Simulation summary

gas-phase dissociation ZnEt(NiPr2)⁺ → ZnEt⁺ + NiPr2
functional: ωB97M-V//ωB97X-D3(BJ)
remark: not checked against measurements
dissociation energy at 0 K: 3.04 eV

bare Ru(0001), tetrakis(dimethylamido)hafnium adsorbed on a full inhibitor layer of bis(dimethylamino)dimethylsilane (bound by SiMe2(NMe2)2 → SiC6H17N2* + ½ H2; 1.9 per nm²), 1.57 nm² cell
functional: transition-state theory on r2SCAN+rVV10
remark: not checked against measurements; with estimated vibrations
log10 of the rate constant for non-dissociative desorption in s⁻¹ at 150 °C: 11.6

a free-standing (001) film of 4 cation layers cut from polar orthorhombic (Pca21) Hf0.5Zr0.5O2, polar axis c, Hf and Zr in alternate planes, 1×2 cell, with 1 × (O²⁻ added on the positive face and O²⁻ taken off on the negative face) per 53 Å² cell
functional: LDA on r2SCAN+rVV10 geometries
remark: not checked against measurements; it may have no barrier to the lower form; only metastable
surface formation energy (mean of both faces): 2.12 J/m^2
ΔE vs. bulk monoclinic (P21/c): 917.8 meV per cation
E_vac(P+ face) − E_vac(P− face): 0.65 eV

wurtzite BeO in P63mc, interstitial Mg
functional: HSE06 hybrid DFT
remark: the carriers may be the host's own; a lower state may be missing; the guest may have taken a host atom's site; a further charge may be stable; this method missed its lab check
lowest charge state that is stable: 0.00 e

wurtzite GaN with Y on 25% of the cation sites, stress-free, one quasi-random Ga36Y12N48 cell
functional: DFT (PBEsol)
remark: the same calculation in r2SCAN+rVV10 missed its lab check
ion-clamped dielectric constant perpendicular to c: 6.43
extraordinary component of the high-frequency dielectric tensor, E ∥ c: 6.52

hydroxylated monoclinic-phase HfO₂ (1̄11), OH site density 2.3 per nm² terminal plus 2.3 per nm² bridging, reaction O-H* + Ir(acac)3 → O-Ir(acac)2* + Hacac (first ligand exchange), 1.31 nm² simulation cell
functional: ωB97M-V//r2SCAN+rVV10
remark: not checked against measurements; a structure isn't fully relaxed
reaction energy after desorption of the gaseous product, relative to the separated reactants: 0.90 eV
energy of reaction from isolated reactants to isolated products, at the best site identified: -1.27 eV
reaction energy ΔE, separated reactants → adsorbed products (before desorption): -1.21 eV

amorphous InGaZnO4 (cooled at 3 K/ps), In atom (bonded to 7 O; 3.69 Å from the defect) at interstitial H (charge +1; as a hydroxyl; nearest metals Zn at 2.4 Å, Zn at 2.4 Å, In at 2.5 Å, Ga at 2.6 Å and Ga at 2.9 Å)
functional: HSE06 on r2SCAN geometries
remark: such values missed their lab check, which had only other elements; a learned potential made the glass; includes a lasting rearrangement of the glass
¹¹⁵In C_Q: -150 MHz

gas-phase dissociative electron attachment e⁻ + LuMe → Lu + CH3⁻
functional: B2GP-PLYP-D3(BJ)//ωB97X-D3(BJ)
remark: not checked against measurements; an atom's spin-orbit lowering may be too small
reaction threshold energy from thermochemistry at 0 K: 3.26 eV

acetylacetone (enol) adsorbed on fluorinated anatase TiO2(101), with 5.2 terminal F and 5.2 bridging F per nm², adsorbed without dissociation, 0.86/nm²
functional: rev-vdW-DF2//r2SCAN+rVV10
remark: not checked against measurements; a bond of the surface opens
adsorption energy (negative if bound): -0.57 eV

HCl adsorbed on amorphous Si₃N₄ (NH₂: 4.3 nm⁻², NH: 4.3 nm⁻²), adsorbed without dissociation, 0.86/nm²
functional: rev-vdW-DF2//r2SCAN+rVV10
remark: not checked against measurements; one small patch, and a learned potential made the glass; the surface is metastable, as it has a lower form; at best metastable, as a reacted form is lower in r2SCAN+rVV10
adsorption energy (negative if bound): -0.23 eV

pristine Ir(111), surface Ir atom (bonded to 9 Ir, and to In of the adsorbate; level with the adsorbate-free surface's top heavy atom; one of 3 alike) beside reacted InCl3 (split into Cl2In (on Ir) and Cl (on Ir)), adsorption density 0.98 nm⁻²
functional: r2SCAN ΔSCF on r2SCAN+rVV10 geometries
remark: its lab check passed, but had no case like this; other products may be lower
BE(Ir 4f7/2) relative to the Fermi edge with single-line experimental calibration: 60.31 eV
Ir 4f7/2 CLS relative to the substrate component: -0.49 eV
initial-state contribution to the substrate-referenced iridium 4f7/2 binding-energy shift: -0.56 eV
final-state (screening) contribution to the Ir 4f7/2 binding energy shift from the substrate line: 0.07 eV

clean α-Al₂O₃(0001), Ti atom (bonded to 4 Cl, and to 3 O of the surface) of intact adsorbed TiCl4, adsorption density 0.73 nm⁻²
functional: r2SCAN ΔSCF on r2SCAN+rVV10 geometries
remark: its lab check passed, but had no case like this; partly dissociated, with a bond stretched by over 18%; its calibration, in a metal, may not carry over; less sure, as electrons probably drifted into a level that the hole pulls down; less sure for a transition metal in a compound
Ti 2p3/2 BE (vs. E_vac of the adsorbate-free surface, one-point calibration to experiment): 463.47 eV

α-quartz SiO₂ in P3₂21, Fᵢ-Hᵢ complex, spin magnetic moments of 1 and 0 μB in charge states -1 and -2, respectively
functional: DD-r2SCAN
remark: one charge is never the lowest (negative U); the pair isn't bound at some charges
mass-weighted atomic displacement between the relaxed -1 and -2 charge states: 4.34 amu^½ Å
ΔR_max between charge states -1 and -2: 0.45 Å

Lu2Au2In in P4/mbm, r2SCAN structure
functional: HSE06 hybrid DFT
resistivity–mean free path product for transport along a, constant-λ approximation: 28.3 ×10⁻¹⁶ Ω m²
resistivity–mean free path product for transport along c, constant-λ approximation: 8.84 ×10⁻¹⁶ Ω m²
ρ·λ (constant-MFP model, with ρ taken as 3/Tr σ): 16.3 ×10⁻¹⁶ Ω m²

amorphous InGaZnO_x (In/Ga/Zn molar ratio 5/1/6), Zn atom (bonded to 4 O; 2.63 Å from the defect) at interstitial H (charge +1; as a hydroxyl; nearest metals Zn at 2.5 Å, Zn at 2.6 Å, In at 2.7 Å, In at 3.0 Å and Zn at 3.3 Å)
functional: r2SCAN meta-GGA
remark: such values missed their lab check; a learned potential made the glass
⁶⁷Zn C_Q: -19.7 MHz
EFG asymmetry parameter η: 0.80

2×1-reconstructed Si(100) with each dimer atom terminated by one H, reaction Si-H* + SiHCl3 → Si-SiHCl2* + HCl (ligand exchange on a hydrogen-ended surface), 1.18 nm² simulation cell
functional: r2SCAN+rVV10
r(Si-Si), bond formed, in the product geometry: 2.34 Å

F on O's site in amorphous In-Zn oxide (In:Zn = 1:2), at an O site originally bonded to Zn at 1.99 Å, In at 2.17 Å, In at 2.19 Å, In at 2.35 Å
functional: DD-PBE0
remark: a learned potential made the glass; not checked against measurements; one site in one model
transition level (1+/1-) below Ec: -1.10 eV

gaseous PbBr2, name: lead dibromide
functional: ωB97M-V without VV10//ωB97X-D3(BJ)
dipole moment μ: 4.20 D

amorphous In-Zn oxide (In:Zn = 1:5), O atom (bonded to 4 Zn at 1.95 to 2.04 Å) (the lower in coupling of 2 such), defect-free, quenched sample 1
functional: HSE06 on r2SCAN geometries
remark: such values missed their lab check; a learned potential made the glass
electric quadrupole coupling constant C_Q of the O-17 nucleus: -2.20 MHz

initially bare Rh(111), after adsorbing 8.0 H per nm², reaction 1/2 H2(g) → H(surface), 0.75 nm² cell
functional: rev-vdW-DF2//r2SCAN+rVV10
remark: r2SCAN+rVV10 missed its lab check; its electronic state is in doubt; r2SCAN+rVV10's magnetism here may be an artefact
cumulative average reaction energy up to this coverage, starting from zero: -0.51 eV
mean energy of reaction for raising the coverage from 5.4 per nm² to this value: -0.48 eV

transition state in the aqueous cleavage of the Ge-Si bond of GeH2(SiH3)-SiH3 (a cluster model of SiGe) by two HF, 3 further explicit waters, etchant at 1 mol/L, its parts already together, direct path with no adduct; at this point: Ge-F forms, Ge-Si breaks and 4 H transfers
functional: B3LYP-D4/C-PCM
Ge–Si distance to the leaving group: 3.132 Å
modulus of the imaginary frequency ωi: 409 cm^-1
internuclear distance of the nascent Ge–F bond: 1.926 Å
angle between the forming bond and the leaving-group bond: 172 deg

antipolar o-ZrO₂ (Pbca) with 6.25% Y cation substitution compensated by 1.56% vacancies on the O sublattice, polar-phase (111) in-plane lattice, ε∥ = -1%, this phase in its lowest-energy epitaxial orientation, single quasirandom Zr₃₀Y₂O₆₃ supercell
functional: HSE06 on r2SCAN+rVV10 geometries
remark: not checked against measurements
theoretical bandgap energy (counting any defect levels): 4.87 eV

SiMeCl3 adsorbed on bare Co(0001), adsorbed without dissociation, 1.19/nm²
functional: r2SCAN+rVV10
remark: this method missed its lab check; at best metastable, as a reacted form is lower in r2SCAN+rVV10
adsorption energy (negative if bound): -0.58 eV

bixbyite Y₂O₃, V_O-V_O complex, ground-state configuration in each charge state
functional: HSE06 hybrid DFT
remark: not checked against measurements
relaxation volume in charge state 0: 2.2 Å3
min. slope of formation energy vs. (001) biaxial tensile strain across orientational variants of the defect, charge 0: -38 meV/%
max. slope of formation energy vs. (001) biaxial tensile strain across orientational variants of the defect, charge 0: -8 meV/%
strain sensitivity of the defect formation energy under [110] uniaxial tensile stress, signed minimum over orientations (q = 0): -15 meV/%
rate of change of the formation energy with uniaxial-stress tensile strain along [110], q = 0, highest value over orientations: -3 meV/%

gaseous Si(OtBu), name: (tert-butoxo)silicon
functional: r2SCAN-D4//ωB97X-D3(BJ)
remark: not checked against measurements
vertical IP: 6.48 eV
IP_ad: 5.99 eV
EA_v: 0.43 eV
EA_adiab: 0.58 eV
vertical photodetachment energy of the anion: 0.72 eV

gas-phase dissociation Si(NH2)(NMe2)⁺ → Si(NH2)⁺ + NMe2
functional: ωB97M-V//ωB97X-D3(BJ)
remark: not checked against measurements
dissociation energy at 0 K: 2.44 eV

Mo in Im3̄m, Zn solute substituting for Mo at the edge dislocation with Burgers vector 1/2⟨111⟩, dislocation with b = 1/2⟨111⟩ lying along ⟨112⟩ in the (110) slip plane, defect–image distance 7.7 Å along the line
functional: DFT (PBEsol)
nearest-neighbor distance of Zn at the dislocation core: 2.48 Å
Löwdin charge on Zn at the dislocation core: 1.06 e
distance of the lowest-energy site from the dislocation core centre: 0.7 Å
excess Voronoi cell volume at its preferred segregation site in the solute-free core: -3.3 %

reaction Ni(tmeda)Cl2(g) + Si3H8(g) → NiSi2(s) + tmeda(g) + SiCl2(g) + 4 H2(g), tmeda: tetramethylethylenediamine
functional: ωB97M-V with measured sublimation enthalpies and rev-vdW-DF2's formation energy of the solid
remark: this method missed its lab check
reaction enthalpy at 298 K: -0.66 eV

Mg1 O1 in Fm3̄m, B_Mg-V_Mg complex, ground-state configuration in each charge state
functional: r2SCAN meta-GGA
remark: not checked against measurements
defect relaxation volume in charge state +1 at EF = E_VBM: 5.1 Å3
relaxation volume (charge state +1, electron reservoir at the CBM): 14.9 Å3
lower bound over defect orientations of the formation energy change per unit tensile biaxial strain in the (001) plane, charge +1, Fermi level at VBM: -109 meV/%
largest (most positive) strain derivative of the formation energy among defect orientations, (001) biaxial tension, charge state +1, Fermi level at the valence band maximum: -25 meV/%
strain derivative of the defect formation energy for uniaxial stress along [110] (tensile strain positive), charge state +1, EF at the VBM, minimum over defect orientations: -86 meV/%
maximum strain derivative of the defect formation energy over orientations, uniaxial tension along [110], charge state +1, Fermi level at the VBM: 17 meV/%

H/Pt(111) with 5.0 H atoms nm⁻² adsorbed on the originally clean surface, removal of one surface atom as PtH(g), in-plane supercell area: 0.80 nm2
functional: r2SCAN+rVV10
remark: not checked against measurements; an upper bound; r2SCAN+rVV10's magnetism here may be an artefact
removal energy at the easiest site found, with any ligands taken from the surface: 6.47 eV

[TiO(C₃H₄O₄)(H₂O)₄]2+ in water, distorted octahedral, singlet, ligand bound by 1 carboxyl O, protonated at carboxyl O ×2; ligand, in any protonation state: malonate
functional: B3LYP-D4/C-PCM with no outer waters
harmonic wavenumber of the highest-frequency mode: 3809 cm^-1

loss of chlorine from Al(N(CH₃)₂)2Cl* to form Al(N(CH₃)₂)2* and Cl* on aluminum-terminated Al₃Ti(110)
functional: rev-vdW-DF2
remark: this method puts whole depositions too far uphill
reaction energy with each species adsorbed separately: 0.33 eV